Computed values

Crystal, Case, Theory, Remark, Result
SnO2 (P42/mnm) with As on 4.17% of the Sn sites (1.1×10²¹ cm⁻³), "periodic array of neutral dopants, at the undoped r2SCAN lattice, no spin-orbit coupling", HSE06 on r2SCAN geometries, this method missed its lab check, "calculated ΔEg (undoped host, same electron density, jellium background) -0.113 eV; increase in the absorption threshold energy on adding the same number of electrons to the undoped host in jellium 1.437 eV; electron effective mass from the plasma frequency (undoped host in jellium, same n) 0.377 m0; unscreened ωp of the jellium-compensated pristine host at equal electron concentration 2.05 eV"
the reaction Cu(acac)2* → Cu(acac)* + acac* on Al-terminated θ-CuAl2(001) precovered with 15.9 Al per nm², "1.83 nm² cell, acac: acetylacetonate", RPBE//rev-vdW-DF2, a bond is so stretched that an adsorbate may be little more than its pieces; an adsorbed state may be short-lived; it may split as it lands; the saddle is mainly another motion than the bond's breaking, activation barrier relative to the adsorbed reactant 0.02 eV
"MgO:Be (rock salt, 4 Be_Mg in 16 f.u.)", "one quasi-random cell, stress-free, space group P1, pseudocubic axes a ≤ b ≤ c", r2SCAN+rVV10, this method missed its lab check, soft-mode frequency (E ∥ a) 393 1/cm; frequency of the b-polarised soft phonon 393 1/cm; wavenumber of the soft transverse optical phonon polarised along c 400 1/cm; relative contribution of the soft mode to the lattice dielectric constant along a 0.13; b-axis soft-mode contribution normalized to the b-axis ionic dielectric constant 0.09; ratio of the soft-mode dielectric strength to the ionic permittivity along c 0.07
amorphous In-Ga-Zn oxide (In:Ga:Zn = 3:2:1), "O atom (of a hydroxyl; neighbours In at 2.15 Å (which has 6 O), In at 2.19 Å (5 O), Zn at 2.42 Å (5 O); H at 0.985 Å; 0.98 Å from the defect) at interstitial H (charge +1; as a hydroxyl; nearest metals In at 2.4 Å, In at 2.6 Å, Ga at 2.6 Å, Ga at 2.6 Å and Zn at 2.7 Å)", r²SCAN, "not checked against measurements; a learned potential made the glass; without the cell's charged background, about 0.2 eV higher per unit of positive charge; with the core hole its sign may differ", initial-state O 1s core-level binding energy shift relative to the O average in the defect-free film 0.54 eV; initial-state O 1s core-level shift (CLS) from the same atom's binding energy in the pristine structure 0.82 eV